## Al3 Cu1 Ni2 (Cmmm)
PET-OMat-S (machine-learned potential) results
cell volume per atom: 12.4 Å³ per atom

## Co3 Ge4 Ir1 (Pm)
HSE06 results
cell volume per atom: 13.2 Å³ per atom